Computed values

| compound | space group | system | theory | remark | result |
|---|---|---|---|---|---|
| monoclinic HfO2 | P21/c | Ba on Hf's site next to interstitial Cu, in its lowest form at each charge | r2SCAN | not checked against measurements | (0/-) level relative to the valence band maximum 2.09 eV; pressure coefficient of the energy separation from the VBM up to the (0/-1) level -24 meV/GPa; linear pressure coefficient of E_CBM − ε(0/-1) 30 meV/GPa |
| cubic diamond (C) | - | selenium at a substitutional site (Se_C), total spin moment of 0 μB in the 0 charge state and 1 μB in the -1 charge state, with a metastable structure in the 0 charge state | r2SCAN | one charge would lose its carrier to a band; this method missed its lab check | (0/-) level relative to the valence band maximum 4.57 eV; (0/-) level's depth below the conduction band minimum -0.21 eV |
| alpha-Al2O3 | R-3c | Tc on Al's site, net spin 1 μB at charge +3 and 2 μB at charge +2 | DD-r2SCAN | - | (3+/2+) level relative to the valence band maximum 0.88 eV; (3+/2+) level's depth below the conduction band minimum 9.27 eV |
| alpha-quartz GeO2 | P3121 | N on O's site next to P on Ge's site, in its lowest form at each charge | DD-r2SCAN | the pair may not be bound; not checked against measurements | (+/0) level relative to the valence band maximum 3.32 eV; pressure coefficient of the energy separation from the VBM up to the (+1/0) level 3 meV/GPa; linear pressure coefficient of E_CBM − ε(+1/0) 45 meV/GPa |
| baddeleyite (ZrO₂) | - | nitrogen–tantalum complex (N_O–Ta_Zr), minimum-energy configuration at every charge state | DD-r2SCAN | the pair may not be bound; its two charges lie on unlike sites or axes; not checked against measurements | (3+/0) level relative to the valence band maximum 1.92 eV; pressure coefficient of the energy separation from the VBM up to the (+3/0) level -3 meV/GPa; linear pressure coefficient of E_CBM − ε(+3/0) 5 meV/GPa |